Simulation summary

* otherwise H-terminated GaN(0001) with one In atom substituted at the nearest equivalent top-layer site not bonded to the reaction site, reaction NH3(g) + CH3* → NH2* + CH4(g) (exchange with a surface group; the molecule's H atom bonds to the surface group's C atom, and the rest of the molecule stays on the surface) at a surface Ga atom, 3/4 ML H, with an H-terminated Ga neighbour, 1.05 nm² supercell: rev-vdW-DF2//r2SCAN+rVV10 (remark: not checked against measurements) activation barrier (from the adsorbed state) 1.44 eV, transition-state energy (relative to the separated reactants) -0.27 eV, reverse barrier (from the adsorbed products) 0.26 eV
* a (111) superlattice of perovskite SrTiO3 and CaTiO3, 3 and 1 cation planes in turn, stress-free, space group P1, pseudocubic axes a ≤ b ≤ c: DFT (LDA) (remark: not checked against measurements; its symmetry isn't settled) lattice constant a 3.815 Å, lattice constant b 3.833 Å, lattice constant c 3.858 Å, volume per formula unit 56.41 Å³, mean bond angle at the anions that join octahedra 165.1 degrees, largest deviation of a cell angle from 90° 0.2 degrees
* amorphous In-Zn oxide (In:Zn = 2:1), O atom (neighbours Zn at 1.86 Å (which has 4 O), In at 2.04 Å (5 O), In at 2.13 Å (6 O); 2.33 Å from the defect) at an O vacancy holding two H (charge +1; as two H on metals; the missing O was bonded to 3 In and 1 Zn; nearest metals In at 2.2 Å, In at 2.2 Å, In at 2.5 Å, Zn at 2.6 Å and In at 3.3 Å): LAK on r2SCAN geometries (remark: a learned potential made the glass; the structure isn't a minimum in HSE06; this form is never the stable one in HSE06) isotropic ¹⁷O hyperfine coupling -40.5 MHz, principal ¹⁷O hyperfine value (smallest in size) -18.2 MHz, principal ¹⁷O hyperfine value (middle in size) -19.1 MHz, principal ¹⁷O hyperfine value (largest in size) -84.3 MHz
* lone Mn atom on a free-standing graphene membrane with a 21.8° tilt grain boundary consisting of pentagons and heptagons: r2SCAN+rVV10 (remark: not checked against measurements; assumes that the spin changes freely) barrier to pass through the sheet from where it lands 5.19 eV
* a regular Al-O bond near the interface of amorphous Al2O3 on bixbyite In2O3(001), 0.4 Å into the amorphous Al2O3 from interface 1, total charge 0, reaction: Al-O + H2 → Al-H + H-O: RPBE (remark: one path at one site in one model; the bonds that change differ from those named; not checked against measurements) energy of the initial state relative to the neutral site alone and H2 in the gas 1.48 eV, energy of the transition state relative to the neutral site alone and H2 in the gas 2.57 eV, energy of the final state relative to the neutral site alone and H2 in the gas 2.42 eV
* beta-Si<sub>3</sub>N<sub>4</sub> (0001) surface, 6.0 NH<sub>2</sub>/nm² + 6.0 NH/nm², reaction Hf-N-H* + SiH2Cl2 → Hf-N-SiH2Cl* + HCl (next cycle's ligand exchange; following N-H* + HfCl4 → N-HfCl3* + HCl and then N-HfCl3* + NH3 → N-HfCl2(NH2)* + HCl and then N-HfCl2(NH2)* + NH3 → N-HfCl(NH2)2* + HCl and then N-HfCl(NH2)2* + NH3 → N-Hf(NH2)3* + HCl; the grafted Hf is bonded to one N and two NH2 of the surface), 1.50 nm² surface cell: r2SCAN+rVV10 (remark: other bonds change too; the saddle covers only part of the step) zero-point correction to the activation barrier (from the adsorbed state) -0.01 eV, zero-point correction to the transition-state energy (relative to the separated reactants) 0.07 eV
* slab model of the tetragonal Hf<sub>0.5</sub>Zr<sub>0.5</sub>O<sub>2</sub> (101) surface (P42/nmc, free-standing, 5 cation layers), 3 HCl adsorbed on each side of the slab per 45 Å² cell, Hf and Zr on alternating planes, indexed to a 3.6 × 3.6 × 5.2 Å bulk cell: r2SCAN+rVV10 (remark: not checked against measurements; it may have no barrier to the lower form; sensitive to the arrangement of H; only metastable) mean cation Bader charge in cation layer 1 (counted from the face with the higher vacuum level) 2.65 e, mean cation Bader charge in cation layer 2 (counted from the face with the higher vacuum level) 2.67 e, mean cation Bader charge in cation layer 3 (counted from the face with the higher vacuum level) 2.68 e, mean cation Bader charge in cation layer 4 (counted from the face with the higher vacuum level) 2.67 e, mean cation Bader charge in cation layer 5 (counted from the face with the higher vacuum level) 2.64 e
* Cu-for-Sn substitution in a freestanding 1T-phase SnS<sub>2</sub> monolayer: r2SCAN+rVV10 (remark: a lower bound, as the guest's own compounds aren't counted; not checked against measurements) formation energy when neutral (Sn-rich, with Cu from fcc Cu) 2.70 eV, formation energy when neutral (S-rich, with Cu from fcc Cu) 1.32 eV
* zinc-blende GaAs (F-43m), Sb on Ga's site, charge +1, 1 unpaired electron, no free-carrier scattering: PBEsol (partly with r2SCAN force constants) + T-matrix and Boltzmann transport (remark: the same calculation in r2SCAN missed its lab check on dopants that give free carriers; the defect's scattering is probably a little low; leaves out scattering by the defect's spin or reorientation; from a small supercell, whose images affect the defect strongly) threshold defect concentration (lowering the lattice thermal conductivity at 300 K by 10%) 4.4e+18 cm⁻³, threshold defect concentration (lowering the lattice thermal conductivity at 300 K by 50%) 1.1e+20 cm⁻³
* hexagonal beryllium (Be) (P6<sub>3</sub>/mmc, No. 194), (0001) slab, slab t = 17.8 Å, (1×1) relaxed, layer spacing at cut d = 1.78 Å: DFT (r2SCAN) work function 5.4 eV [experimental value: Be (hcp, P63/mmc): work function = 4.98 eV]
* isolated neutral Se–Bi diatomic system, zero of energy at infinitely separated atoms, lowest electronic state obtained: scalar-relativistic r2SCAN (remark: not checked against measurements; lacks spin-orbit coupling, which matters here) interaction energy (1.1 Å apart) 159.9 eV, interaction energy (1.2 Å apart) 104.3 eV, interaction energy (1.3 Å apart) 68.68 eV, interaction energy (1.4 Å apart) 45.15 eV, interaction energy (1.5 Å apart) 29.23 eV, interaction energy (1.6 Å apart) 18.31 eV
* the reaction cyclo[CCHCHCHCH]* → CHCHCHCCH* on Si-terminated MnP-type RhSi(011) (axes b < a < c): r2SCAN+rVV10//rev-vdW-DF2 (remark: not checked against measurements) reaction energy (each species adsorbed separately) 0.63 eV
* low-density amorphous structure of InGaZnO<sub>4</sub> at 5.24 grams per cubic centimetre, O atom (bonded to 1 In, 1 Ga and 1 Zn at 1.80 to 2.09 Å), defect-free, melt-quenched sample 5: LAK on r2SCAN geometries (remark: such values missed their lab check; a learned potential made the glass) quadrupole coupling C_Q of ¹⁷O 5.36 MHz
* the reaction Hacac* → acac* + H* on Sc/Si-terminated ScSi(010) (axes c < a < b), Hacac: acetylacetone (enol), acac: acetylacetonate: r2SCAN+rVV10//rev-vdW-DF2 (remark: not checked against measurements; the program warned about an electronic state) reaction energy (each species adsorbed separately) -0.79 eV
* SiCl<sub>3</sub>F(ads) → SiCl<sub>2</sub>F(ads) + Cl(ads) on Si-terminated IrSi(011) (axes b < a < c): rev-vdW-DF2 Si-Cl distance in the transition state (breaking bond) 2.14 Å, magnitude of the transition state's imaginary frequency (rigid slab) 133 cm-1, net Bader charge on the adsorbate in the transition state -0.23 e, zero-point correction to the forward barrier -0.03 eV
* the reaction CH2CH2I* → CH2ICH* + H* on Mo(110): rev-vdW-DF2 (remark: a reactant or product has no intact minimum) C-H distance in the transition state (breaking bond) 1.57 Å, magnitude of the transition state's imaginary frequency (rigid slab) 1034 cm-1, net Bader charge on the adsorbate in the transition state -0.82 e, zero-point correction to the forward barrier -0.15 eV
* dissociation of adsorbed CH<sub>3</sub>C into adsorbed CH<sub>3</sub> and adsorbed C on the Si-terminated (112) surface of tetragonal MoSi<sub>2</sub>: harmonic transition-state theory on RPBE//rev-vdW-DF2 (remark: the surface itself rearranges) log10 of the backward rate constant in s⁻¹ (300 °C, per site at unit coverages) -3.8
* SiHCl<sub>3</sub> adsorbed on the clean m-ZrO<sub>2</sub>(-111) surface, not dissociated, surface concentration 0.75E14 cm-2: HSE06-D3//r2SCAN+rVV10 (remark: not checked against measurements; at best metastable, as a reacted form is lower in r2SCAN+rVV10) adsorption energy (negative if bound) -1.86 eV
* amorphous In-Ga-Zn-O (In:Ga:Zn = 10:1:1), O atom (neighbours Ga at 1.88 Å (which has 4 O), In at 2.14 Å (5 O), In at 2.40 Å (6 O)), pristine structure from quench run 4, 1 eV line broadening, absolute energy scale set by the measured peak of ZnO: LAK with a full core hole on r2SCAN geometries (remark: such values missed their lab check; a learned potential made the glass) onset of the O K-edge absorption (where the cross-section reaches 0.25 Mb) 531.41 eV, centroid of the O K-edge absorption (over 528 to 548 eV) 538.17 eV, peak energy of the O K-edge absorption (the only peak) 533.8 eV
* adsorbate-free Si(100) with buckled Si-Si dimers in a p(2×2) arrangement, Cl atom (bonded to Al, and to Si of the surface; one of 2 alike) of intact adsorbed AlCl3, surface concentration Γ = 0.85 nm⁻²: PBEsol ΔSCF on r2SCAN+rVV10 geometries (remark: not checked against measurements) core-level Cl 2p3/2 binding-energy shift (relative to Cl bonded to Al in gaseous AlCl3) -1.68 eV
* gas-phase reaction Ge(NH2)2(NMe2)2 → Ge(NH2)2(NMe2) + NMe2: PBE0-D3(BJ) Ge-N distance to the leaving ligand in the reactant 1.826 Å, total Wiberg-Mayer bond order to the leaving ligand 0.82, relaxed force constant of the bond that breaks 323 N/m, Bader charge on the leaving ligand in the reactant -0.55 e, electronic dissociation energy to unrelaxed fragments 326 kJ/mol
* gas-phase dissociative ionization e⁻ + Ag(CNMe) → Ag + CNMe⁺ + 2 e⁻, CNMe: methyl isocyanide: B2GP-PLYP-D3(BJ)//ωB97X-D3(BJ) (remark: not checked against measurements) thermochemical threshold energy at 0 K 11.56 eV
* monoclinic HfO2 (P21/c), Re on Hf's site, net spin 3 μB at charge -2 and 2 μB at charge -3, in a metastable form at charge -3: HISS + one-dimensional multiphonon theory with HSE06 coupling (remark: one charge is never the lowest (negative U); the spin is unsure; depends on where the coupling is taken; such values missed their lab check badly, and real capture can be far faster) direct multiphonon capture cross-section at 300 K (electron capture at charge -2) 6.4e-22 cm²
* amorphous In-Ga-O with In:Ga = 1:1, In atom (neighbours O at 2.14, 2.17, 2.18, 2.24, 2.27 and 2.37 Å; nearest metal Ga at 2.99 Å; 3.95 Å from the defect) at an O vacancy (charge +1; the missing O was bonded to 2 In and 1 Ga; nearest metals In at 2.1 Å, In at 2.3 Å, Ga at 3.3 Å, In at 3.4 Å and In at 3.6 Å): LAK on r2SCAN geometries (remark: not checked against measurements; a learned potential made the glass; it may ionize in a larger cell; the isotropic part lacks core polarization; this form is never the stable one in HSE06) isotropic ¹¹⁵In hyperfine coupling 100 MHz, principal ¹¹⁵In hyperfine value (smallest in size) 99.0 MHz, principal ¹¹⁵In hyperfine value (middle in size) 100 MHz, principal ¹¹⁵In hyperfine value (largest in size) 102 MHz